Formula, Space group, Case, Functional, c-axis lattice thermal conductivity at 300 K from the Boltzmann transport equation with r2SCAN [W/(m K)]
CuZn2AlTe4, I-4, temperature: 300, r2SCAN+rVV10, 12.09